Crystal & Symmetry & Case & Method & Remark & Result \\
\hline
t-phase ZrO2 (P42/nmc) with 6.25% Lu (cation-site basis) and 1.56% compensating O vacancies (O-site basis) & - & clamped to the polar phase's (001) plane at -2% biaxial strain, in its own lowest orientation, one quasi-random Zr30Lu2O63 cell & LDA & not checked against measurements & computed band-gap energy (counting any defect levels) 3.7 eV \\
wurtzite Al0.67Sc0.33N co-doped with Zn (4.17% of cation sites) and Si (4.17% of cation sites) & - & stress-free, one quasi-random Al28Sc16Si2Zn2N48 cell & LDA & the same calculation in HSE06 missed its lab check & computed band-gap energy (counting any defect levels) 2.9 eV \\
wurtzite ZnO with Be on 25% of the cation sites & - & (0001) film at -3% biaxial strain, one quasi-random Zn36Be12O48 cell & HSE06 on r²SCAN+rVV10 geometries & this method missed its lab check & computed band-gap energy (counting any defect levels) 3.4 eV \\
VBr2 & #12 & - & optB88-vdW//rev-vdW-DF2 & open d shells are described poorly without a U; on a k-mesh that can miss the band edges & computed band-gap energy 1.2 eV \\
rock salt AlN with Zn on 8.33% of the cation sites and Hf on 8.33% of the cation sites & - & stress-free, one quasi-random Al40Zn4Hf4N48 cell & HSE06 on r²SCAN+rVV10 geometries & this method missed its lab check & computed band-gap energy (counting any defect levels) 3.4 eV \\
layered hexagonal phase of GaN with a boron cation fraction of 8.33%, constrained to stay flat & - & clamped to the wurtzite phase's (0001) plane at +1% biaxial strain, one quasi-random Ga44B4N48 cell & r2SCAN & the same calculation in HSE06 missed its lab check & computed band-gap energy (counting any defect levels) 2.5 eV \\
Sr-substituted ZnO in the zinc blende structure, with a Sr cation site fraction of 25% & - & stress-free, one quasi-random Zn36Sr12O48 cell & HSE06 on r²SCAN+rVV10 geometries & this method missed its lab check & computed band-gap energy (counting any defect levels) 2.9 eV \\
antipolar orthorhombic (Pbca) ZrO2 with Al on 3.12% of the cation sites, Gd on 3.12% of the cation sites and compensating vacancies on 1.56% of the O sites & - & stress-free, one quasi-random Zr30AlGdO63 cell & LDA & not checked against measurements; 4f levels left out & computed band-gap energy (counting any defect levels) 3.7 eV \\
tetragonal Hf0.5Zr0.5O2:Y,Ta (P42/nmc, 6.25% Y and 6.25% Ta relative to all cations) & - & clamped to the polar phase's (001) plane at -2% biaxial strain, in its own lowest orientation, one quasi-random Hf14Zr14Y2Ta2O64 cell & r2SCAN & not checked against measurements; the tetragonal cell is distorted, and is tetragonal only on average & computed band-gap energy (counting any defect levels) 4.5 eV \\
tetragonal (P42/nmc) Hf0.5Zr0.5O2 with Y on 12.5% of the cation sites and Nb on 12.5% of the cation sites & - & stress-free, one quasi-random Hf12Zr12Y4Nb4O64 cell & r2SCAN & not checked against measurements & computed band-gap energy (counting any defect levels) 3.7 eV \\
HfO2:Al,Ce (Pbcn, cation fractions 6.25% Al and 3.12% Ce, compensating V_O on 1.56% of O sites) & - & stress-free, one quasi-random Hf29Al2CeO63 cell & r²SCAN+rVV10 & not checked against measurements & computed band-gap energy (counting any defect levels) 2.5 eV \\
layered hexagonal phase of Al0.75Sc0.25N with a gadolinium cation fraction of 8.33%, constrained to stay flat & - & stress-free, one quasi-random Al32Sc12Gd4N48 cell & LDA & the same calculation in HSE06 missed its lab check; 4f levels left out & computed band-gap energy (counting any defect levels) 1.4 eV \\